First-principles data

Calculations on As2LaNiPd (space group No. 119) (+1.5% biaxial strain in the (110) plane, other dimensions held) with rMS-RPBEl yield a density of states within about 0.2 eV of the Fermi energy of 0.428 states/eV per atom, a ΔE vs. the undeformed cell of 5.622 meV per atom and a mean in-plane stress σ∥ (positive = tensile) of 3.209 GPa. With DD-r2SCANH, we obtain for HfSSe (space group C2/m) a calculated VBM–CBM gap of 1.44 eV. Calculations on Ba3C8Sr (space group No. 5) (+1.8% shear strain between [100] and [010]) with DFT-PBEsol (remark: without LO-TO splitting) yield a top zone-centre optical mode of 1863 1/cm. With r2SCAN+D3(BJ), we obtain for GaTe (space group No. 42) (on the lattice of AlTe) an average nearest-neighbour interatomic distance of 2.550 Å and an average distance from the Ga site to its 4 nearest neighbors of 2.610 Å. Calculations on Zn4Ag3 (space group I4/mmm) with PET-OMat-S (machine-learned potential) (remark: without LO-TO splitting) yield a top zone-centre optical mode of 165 1/cm. Calculations on AlCuHg2SSe3 (space group No. 8) with PET-OMAD-S (machine-learned potential) yield an incompressibility of 61 GPa. Calculations on GePbSe2Sn2Te2 (space group No. 6) with rVV10 yield a min. optical phonon freq. at Γ (imag. as negative) of 17.81 1/cm. With optB88-vdW, we obtain for HfMo2Si2Zr (space group No. 8) (on the lattice of HfZrTa2Si2) a calculated VBM–CBM gap of 0.00 eV. With PET-OMAD-S (machine-learned potential), we obtain for AgAl2Zn4 (space group No. 12) (remark: without LO-TO splitting) a top zone-centre optical mode of 406 1/cm. Calculations on InLu2O6Sn3 (space group No. 12) (-2% biaxial strain in the (010) plane) with DFT-r2SCAN yield a cell volume per atom of 16.0 Å³/atom. Calculations on MgHg2O3 (space group P3m1) with DFT-r2SCAN yield a ΔHf of -1.07 eV/atom. Calculations on HfPtSe6Zr (space group No. 156) (+1% biaxial strain in the (0001) plane) with r2SCAN+rVV10 yield a min. optical phonon freq. at Γ (imag. as negative) of 19.98 1/cm. With DFT-PBEsol, we obtain for Rb2MgICl3 (space group Immm) a ΔHf of -1.81 eV/atom. With DFT-PBEsol, we obtain for ε1-Cu3Ge (space group Pmmn) (-1.5% uniaxial strain along [001]) (remark: without LO-TO splitting) a top zone-centre optical mode of 243 1/cm. With DFT-PBEsol, we obtain for CuPS (space group No. 62) a cell volume per atom of 16.9 Å³/atom. Calculations on AlCuTe2 (space group No. 160) (+4.5% uniaxial strain along [1-100]) with rev-vdW-DF2 yield a min. optical phonon freq. at Γ (imag. as negative) of 46.58 1/cm. With DFT-PBEsol, we obtain for CuNSSi (space group No. 186) a cell volume per atom of 18.8 Å³/atom. Calculations on β-NaS (+1% biaxial strain in the (0001) plane) with PBE0@PBE yield a calculated minimum direct band gap of 3.128 eV. Calculations on Se6Si3Sn2 (space group No. 5) with DFT-r2SCAN yield a cell volume per atom of 24.1 Å³/atom. Calculations on CuInCl4 (space group I-4) with DFT-PBEsol yield an electron band mass of 0.48 m0. With MACE-MPA-0 (machine-learned potential), we obtain for L12 Ni3Pd a cell volume per atom of 12.1 Å³/atom. Calculations on Hf6N2O (space group P-31m) (on the lattice of Ti6N2O) with DFT-HSE06 yield a calculated VBM–CBM gap of 0.00 eV. Calculations on Te2Ti (space group No. 194) with rVV10 (remark: without LO-TO splitting) yield a top zone-centre optical mode of 255 1/cm. With DFT (LDA), we obtain for AuIn2Pd2Sb (space group No. 166) a ΔHf of -0.36 eV/atom.